amorphous InGaZnO4 surface at a coverage of 6.9 OH per nm², surface Ga atom (bonded to 5 O; 4.4 Å below the adsorbate-free surface's top heavy atom) beside intact adsorbed SiHCl3, adsorbate coverage of 0.86 per nm²
functional: r2SCAN ΔSCF on r2SCAN+rVV10 geometries
remark: its lab check passed, but had no case like this; one small patch, and a learned potential made the glass; the surface is metastable, as it has a lower form; its calibration, in a metal, may not carry over; at best metastable, as a reacted form is lower; a bond of the surface opens
Ga 2p3/2 core ionization energy (relative to the vacuum level of the surface with no adsorbate, calibrated using one experimental peak): 1121.83 eV

methylated a-SiO2 representing SiOCH, with surface densities of 2.8 nm⁻² for Si-CH3 and 1.4 nm⁻² for OH, reaction O-H* + RuCpEt(CO)2 → O-RuEt(CO)2* + CpH (RuCpEt(CO)2 = dicarbonyl(cyclopentadienyl)(ethyl)ruthenium) at a full inhibitor layer of bis(dimethylamino)dimethylsilane (bound by SiMe2(NMe2)2 + H* → SiC4H12N* + C2H7N; 0.7 per nm²), lateral cell area: 1.45 nm²
functional: optB88-vdW//r2SCAN+rVV10
remark: not checked against measurements; one patch of a glass that a learned potential made; the slab may have a lower form
apparent barrier (transition state vs. separated reactants): 0.81 eV
activation barrier from the adsorbed state: 1.69 eV
increase in TS energy caused by the inhibitor, relative to the uninhibited surface, each at its best site: 0.54 eV
ΔE, separated reactants → adsorbed products: 0.49 eV
reaction energy from the separated reactants to the separated products: 1.39 eV